According to r²SCAN+rVV10 shifted to the HSE06 gap, C12H8N4Nd2O14 (#15) has a static index of refraction (electronic only) of 1.70, an ε_inf of 2.89, a refractive index at a wavelength of 589 nm of 1.74, a long-wavelength refractive-index anisotropy of 0.218, a refractive-index anisotropy at 589 nm of 0.241 and an Abbe's number of 28.
At the r²SCAN shifted to the HSE06 gap level, KCdBe2F8 (#12) shows a static index of refraction (electronic only) of 1.56, an ε_inf of 2.45, a refractive index at a wavelength of 589 nm of 1.64, a long-wavelength refractive-index anisotropy of 0.396, a refractive-index anisotropy at 589 nm of 0.570 and an optical absorption edge at 1 μm⁻¹ (direct transitions only) of 2.90 eV.
According to r2SCAN, Zr6MnSi2 (P-62m) has an incompressibility of 111 GPa.
According to r2SCAN, HfTi5Rh6 (#71) has a formation energy per atom of -0.82 eV per atom.
At the r2SCAN level, Sr2LaRuO6 (#14) shows an average spin moment per Ru atom including induced moments of 3 μ_B.
At the r2SCAN level, YZnPO (#166) shows a modulus of rigidity (G) of 61.8 GPa, a Young's modulus of 156 GPa, a Poisson ratio (ν) of 0.26, a mass density of 5.09 g cm⁻³, a bulk modulus −V(∂P/∂V) of 108 GPa and a universal anisotropy of 0.10.
According to r2SCAN, Mg5Ag3In (#193) has a 400–700 nm absorption cross section per volume of a sphere in water in the small-particle limit of 8.6 μm²/μm³ and a 700–1350 nm absorption cross section per volume of a sphere in water in the small-particle limit of 2.1 μm²/μm³.
According to r²SCAN shifted to the HSE06 gap, Ag2MgP2S6 (#15) has a static index of refraction (electronic only) of 2.39, an ε_inf of 5.69, a refractive index at a wavelength of 589 nm of 2.50, a long-wavelength refractive-index anisotropy of 0.325, a refractive-index anisotropy at 589 nm of 0.379 and an Abbe's number of 16.